Within transition-state theory on PBE0-D3(BJ), the gas-phase reaction SbH2(nPr) → SbH + C3H8 (remark: not checked against measurements; the products need a change of spin) is found to have a log10 of the high-pressure-limit rate constant in s⁻¹ at 200 °C of -5.9, a log10 of the high-pressure-limit rate constant in s⁻¹ at 300 °C of -2.5 and a log10 of the high-pressure-limit rate constant in s⁻¹ at 400 °C of -0.1.

Within transition-state theory on ωB97M-V//PBE0-D3(BJ), the gas-phase reaction Y(NHMe)3 → YH(NHMe)2 + HN=CH2 (remark: not checked against measurements; the saddle lies below the separated products) is found to have a log10 of the high-pressure-limit rate constant in s⁻¹ at 200 °C of -3.9, a log10 of the high-pressure-limit rate constant in s⁻¹ at 300 °C of -0.1 and a log10 of the high-pressure-limit rate constant in s⁻¹ at 400 °C of 2.6.

Within transition-state theory on PBE0-D3(BJ), the gas-phase reaction B(nBu)Cl2 → BHCl2 + C4H8 (C4H8: 1-butene) (remark: not checked against measurements) is found to have a log10 of the high-pressure-limit rate constant in s⁻¹ at 200 °C of -4.0, a log10 of the high-pressure-limit rate constant in s⁻¹ at 300 °C of -1.0 and a log10 of the high-pressure-limit rate constant in s⁻¹ at 400 °C of 1.1.

the gas-phase reaction InH2(OiPr) → InH3 + Me2CO was studied in transition-state theory on r²SCAN-D4//PBE0-D3(BJ) (remark: not checked against measurements; the saddle lies below the separated products), where its log10 of the high-pressure-limit rate constant in s⁻¹ at 200 °C equals 3.5, its log10 of the high-pressure-limit rate constant in s⁻¹ at 300 °C equals 5.1 and its log10 of the high-pressure-limit rate constant in s⁻¹ at 400 °C equals 6.3.

the gas-phase reaction SbH2(OEt) → SbH + EtOH was studied in transition-state theory on ωB97M(2)//PBE0-D3(BJ) (remark: not checked against measurements; the products need a change of spin), where its log10 of the high-pressure-limit rate constant in s⁻¹ at 200 °C equals -8.3, its log10 of the high-pressure-limit rate constant in s⁻¹ at 300 °C equals -4.5 and its log10 of the high-pressure-limit rate constant in s⁻¹ at 400 °C equals -1.8.

the gas-phase reaction SiH3(NHiPr) → SiH4 + HN=CMe2 was studied in transition-state theory on CCSD(T)//PBE0-D3(BJ) (remark: not checked against measurements), where its log10 of the high-pressure-limit rate constant in s⁻¹ at 200 °C equals -21.6, its log10 of the high-pressure-limit rate constant in s⁻¹ at 300 °C equals -15.5 and its log10 of the high-pressure-limit rate constant in s⁻¹ at 400 °C equals -11.3.

Within transition-state theory on ωB97M(2)//PBE0-D3(BJ), the gas-phase reaction MoHCl4 → MoCl3 + HCl (remark: not checked against measurements; the products need a change of spin) is found to have a log10 of the high-pressure-limit rate constant in s⁻¹ at 200 °C of 2.9, a log10 of the high-pressure-limit rate constant in s⁻¹ at 300 °C of 4.9 and a log10 of the high-pressure-limit rate constant in s⁻¹ at 400 °C of 6.3.

Within transition-state theory on CCSD(T)//PBE0-D3(BJ), the gas-phase reaction CoHF → Co + HF (remark: not checked against measurements; a large T1 diagnostic; the program warned about an electronic state) is found to have a log10 of the high-pressure-limit rate constant in s⁻¹ at 200 °C of -12.6, a log10 of the high-pressure-limit rate constant in s⁻¹ at 300 °C of -8.0 and a log10 of the high-pressure-limit rate constant in s⁻¹ at 400 °C of -4.8.

Within transition-state theory on r²SCAN-D4//PBE0-D3(BJ), the gas-phase reaction ZnMe(NEt2) → ZnMe(NHEt) + C2H4 (remark: not checked against measurements) is found to have a log10 of the high-pressure-limit rate constant in s⁻¹ at 200 °C of -14.8, a log10 of the high-pressure-limit rate constant in s⁻¹ at 300 °C of -9.8 and a log10 of the high-pressure-limit rate constant in s⁻¹ at 400 °C of -6.3.

Within transition-state theory on r²SCAN-D4//PBE0-D3(BJ), the gas-phase reaction Zn(NEt2)2 → Zn(NHEt)(NEt2) + C2H4 (remark: not checked against measurements) is found to have a log10 of the high-pressure-limit rate constant in s⁻¹ at 200 °C of -14.4, a log10 of the high-pressure-limit rate constant in s⁻¹ at 300 °C of -9.4 and a log10 of the high-pressure-limit rate constant in s⁻¹ at 400 °C of -5.9.

Within transition-state theory on ωB97M(2)//PBE0-D3(BJ), the gas-phase reaction Bi(OiPr)3 → BiH(OiPr)2 + Me2CO (remark: not checked against measurements) is found to have a log10 of the high-pressure-limit rate constant in s⁻¹ at 200 °C of -3.5, a log10 of the high-pressure-limit rate constant in s⁻¹ at 300 °C of -0.4 and a log10 of the high-pressure-limit rate constant in s⁻¹ at 400 °C of 1.7.

Within transition-state theory on r²SCAN-D4//PBE0-D3(BJ), the gas-phase reaction S(NEt2)2 → S(NHEt)(NEt2) + C2H4 (remark: not checked against measurements) is found to have a log10 of the high-pressure-limit rate constant in s⁻¹ at 200 °C of -15.8, a log10 of the high-pressure-limit rate constant in s⁻¹ at 300 °C of -10.7 and a log10 of the high-pressure-limit rate constant in s⁻¹ at 400 °C of -7.1.